Crystal, Symmetry, Case, Theory, Remark, Result
hexagonal TiAg2 (10-11), P6/mmm, 6.7 Å film, OFR2, -, DOS within ~0.2 eV of EF 0.946 states/eV per atom
tetragonal ZrTiSn, P4/nmm, -, r2SCAN+SOC, -, DOS within ~0.2 eV of EF 0.901 states/eV per atom
monoclinic Sr2Pt2Al3 (001), C2/m, 19.4 Å film, LDA, -, DOS within ~0.2 eV of EF 0.403 states/eV per atom
rhombohedral BaSr2Cu, R-3m, -, PBEsol, -, DOS within ~0.2 eV of EF 1.104 states/eV per atom; mean carrier speed at the Fermi energy 2.300 10⁵ m/s; G_VRH 4.88 GPa; Young's modulus (Voigt–Reuss–Hill average) 13.05 GPa; elastic stiffness constant C11 24.25 GPa; elastic stiffness constant C12 7.88 GPa
monoclinic RuCu5 (100), C2/m, 11.5 Å film, PBEsol, -, DOS within ~0.2 eV of EF 0.558 states/eV per atom
tetragonal Co2AgCu (100), I4/mmm, 8.9 Å film, PBEsol, doubtful, DOS within ~0.2 eV of EF 1.137 states/eV per atom; spin polarisation near the Fermi level -75.54 %
cubic Zr2MoRh (110), Fm-3m, 6.9 Å film, PBEsol, -, DOS within ~0.2 eV of EF 1.190 states/eV per atom
orthorhombic VIr2Al8 (001), Immm, 16.6 Å film, LDA, -, DOS within ~0.2 eV of EF 0.389 states/eV per atom
rhombohedral Zr2InN, R-3m, -, r2SCAN+SOC, -, DOS within ~0.2 eV of EF 0.432 states/eV per atom; mean carrier speed at the Fermi energy 3.958 10⁵ m/s
tetragonal Ru2CoAl3 (100), P4/nmm, 4.1 Å film, PBEsol, -, DOS within ~0.2 eV of EF 1.331 states/eV per atom; spin polarisation near the Fermi level -38.17 %; largest on-site spin moment 1.159 μ_B
tetragonal IrRhCoAl3, P4mm, -, LDA, -, DOS within ~0.2 eV of EF 0.322 states/eV per atom; largest on-site spin moment 0.022 μ_B
Sc4Ag2InAl, R-3m, -, HSE06, -, DOS within ~0.2 eV of EF 0.459 states/eV per atom
MnRuSe2, P-4m2, "sheet, 3 layers", rVV10, -, DOS within ~0.2 eV of EF 0.555 states/eV per atom; spin polarisation near the Fermi level -5.54 %; largest on-site spin moment 2.640 μ_B
Ta2NbP, -, "(010) film, about 14 Å thick (on the ordered crystal's own axes), with Mo for the outermost Nb", HSE03, -, DOS within ~0.2 eV of EF 0.507 states/eV per atom
rhombohedral Ca2BiS (11-20), R-3m, 4.0 Å film, r2SCAN+SOC, doubtful, DOS within ~0.2 eV of EF 0.593 states/eV per atom
tetragonal AgSn4 (101), P4/nbm, 8.8 Å film, r2SCAN+SOC, doubtful, DOS within ~0.2 eV of EF 0.342 states/eV per atom